First-principles data

We ran HISS on the Ca2SnTe3(100) surface (Immm) (8.9 Å thick) and found that its calculated smallest direct gap is 1.344 eV.

We ran HISS on the (11-20) surface of K2SiH6 (P-3m1) (10.6 Å film) and found that its calculated smallest direct gap is 2.923 eV.

We ran DFT-HSE06 on the (11-20) surface of CaCu2S2 (P-3m1) (11.5 Å film) and found that its calculated smallest direct gap is 2.260 eV.

We ran MS2 on the ordered Cs0.5Li0.5Cl(100) surface (P4/nmm) (12.1 Å thick) and found that its calculated smallest direct gap is 5.406 eV.

When the ordered Sr0.5Ca0.5TiO3(100) surface (I-42m) (8.1 Å thick) is calculated with vdW-DF2, the calculated smallest direct gap is 2.433 eV.

We ran DFT-HSE06 on the As4Ga4SZn(11-20) surface (R3m) (7.9 Å thick) and found that its calculated smallest direct gap is 2.123 eV.

We ran r²SCAN+D3(BJ) on AtH4N (P-43m) and found that its calculated smallest direct gap is 3.251 eV.

We ran HSEsol on the rhombohedral BaBiO3(11-20) surface (6.2 Å thick) and found that its calculated smallest direct gap is 2.287 eV.

We ran r²SCAN+D4 on a sheet of AgC4N3 (Ima2) (2 layers) and found that its calculated smallest direct gap is 3.559 eV.

We ran DFT-HSE06 on the Ga3N2P(100) surface (Imm2) (8.5 Å thick) and found that its calculated smallest direct gap is 2.572 eV.

We ran HISS+SOC on In2O8SnTe (Cmmm) and found that its calculated smallest direct gap is 3.554 eV and its hole conductivity effective mass (directional harmonic mean) is 1.515 m₀.

When the (11-20) surface of Pb2SnSeTe2 (P3m1) (6.7 Å film) is calculated with HISS+SOC, the calculated smallest direct gap is 1.055 eV.